First-principles data

HSE06 + spin-orbit coupling gives the interface of Ge with Ge0.65625Si0.34375 (substrate: Si0.5Ge0.5(110)) a conduction-band offset (second layer minus the first layer) of -0.0314 eV, a valence-band offset (first layer minus the second layer) of 0.363 eV, a calculated band gap of the first layer of 0.548 eV and a calculated band gap of the second layer of 0.880 eV.

r²SCAN+rVV10 with HSE06 band edges gives cubic BeS(100) grown on tetragonal BaTe3(001) a valence-band offset (film minus the substrate) of -1.22 eV and a conduction-band offset (film minus the substrate) of 1.47 eV.

r²SCAN predicts that Cd4OS3 (I-42m) has a modulus of rigidity of 17 GPa and a Young modulus of 46 GPa.

r²SCAN+rVV10 gives the Ca(001)/Ti2N(111) interface a work of interfacial separation per unit area of 1.33 J m-2, a W_adh (upper limit 2 × metal surface energy) of 1.10 J m-2, a contact angle of 0 deg and an interface spacing of 2.50 Å.

r²SCAN+rVV10 with HSE06 band edges predicts that cubic KHgF3(100) grown on cubic Ge(100) has a valence-band offset (film minus the substrate) of -2.29 eV and a conduction-band offset (film minus the substrate) of -0.790 eV.

r²SCAN+rVV10 gives a film of orthorhombic YF3(010) on cubic ZnSe2(110) an interface separation energy of 0.300 J m-2, a minimum interfacial distance of 2.64 Å and an interfacial dipole of 0.381 eV.

r²SCAN+rVV10 with HSE06 band edges predicts that a hexagonal Zr3Al3C5(0001)/cubic Mg3NF3(100) Schottky contact (remark: this method failed a lab check: a barrier's change between two metals on one substrate) has an electron injection barrier of 3.35 eV and a hole injection barrier of 2.13 eV.

r²SCAN+rVV10 with HSE06 band edges gives rhombohedral MoS2(0001) grown on orthorhombic MgGeN2(010) a valence-band offset (film minus the substrate) of 0.979 eV and a conduction-band offset (film minus the substrate) of -1.78 eV.

r²SCAN gives Pt2GdSi2 (P4/nmm) (remark: the magnetic order is undecided) a maximum local magnetic moment of 7.09 μ_B, a magnetization of 0.00 T, an absolute value of the spin polarization at EF of 0.00 % and an energy gain of the FM state over the most stable alternative spin configuration of -2 meV per magnetic atom.

r²SCAN+rVV10 gives the 2D heterostructure ScOBr/ZrSeS an interlayer binding energy of 10.7 meV/Å^2, an interlayer separation of 3.39 Å and an interfacial dipole of -0.0479 eV.

r²SCAN+rVV10 with HSE06 band edges gives monoclinic BiO2(111) grown on orthorhombic Ag3AsS4(010) a valence-band offset (film minus the substrate) of -1.42 eV and a conduction-band offset (film minus the substrate) of -0.703 eV.

r²SCAN+rVV10 gives a film of cubic Nb3Pt(100) on orthorhombic HfSi2(010) an interface separation energy of 4.92 J m-2, a minimum interfacial distance of 2.49 Å and a V_CPD of -0.694 eV.

HSE06 predicts that Sn5O2(PO4)2 (P-1) has a calculated direct gap Eg^dir of 3.54 eV and a calculated electronic band gap Eg with SOC included of 3.53 eV.

r²SCAN with HSE06 band edges predicts that the amorphous HfSiO4–Hf3Al interface (remark: a learned potential made the glass; doubtful) has a hole injection barrier of 4.84 eV.

HSE06 with spin-orbit coupling where it matters, at 300 K predicts that calcite-type gallium borate (R-3c) has a density of states effective mass for electrons mde with the HSE06 hybrid functional of 0.67 m_e.

r²SCAN+rVV10 gives a film of tetragonal Nb5Si3(100) on triclinic HfZrO4(001) [baddeleyite (001)] (remark: this method failed a lab check: work of separation) an interface separation energy of 2.06 J m-2.

r²SCAN+rVV10 gives a film of cubic CdS(110) on tetragonal CuGaS2(110) an interface separation energy of 0.519 J m-2, a minimum interfacial distance of 2.36 Å and an interfacial dipole of -0.213 eV.

r²SCAN+rVV10 with HSE06 band edges predicts that the CoSi2(110)–single-layer PbI2 interface (remark: this method failed a lab check: a barrier's change between two contacts, against spectra) has a hole injection barrier of 2.07 eV.

r²SCAN predicts that Heusler AlHfNi2 (Fm-3m) has a magnetization M of 0.00 Bohr magnetons per atom.

r²SCAN predicts that the amorphous HfO2–Ta3La interface (remark: a learned potential made the glass) has an electrode work function (WF) after interface cleavage of 2.73 eV and an ideal work of separation with unrelaxed surfaces of 2.41 J m-2.

r²SCAN+rVV10 predicts that a film of trigonal Ag2F(10-10) on trigonal CaMg2As2(10-11) (remark: this method failed a lab check: work of separation) has an interface separation energy of 1.74 J m-2.

r²SCAN+rVV10 gives a film of orthorhombic AlGaN2(100) [wurtzite (11-20)] on SiO2(101) (P4_12_12) a minimum interfacial distance of 1.72 Å.

dielectric-dependent PBE0 gives amorphous Ba2Nb2O7/4H-SiC (remark: a learned potential made the glass) a calculated Eg of the dielectric of 5.99 eV.

r²SCAN+rVV10 gives Fm-3m Au(110) on Cmce FeSi2(110) (remark: this method failed a lab check: work of separation) an interface separation energy of 2.70 J m-2.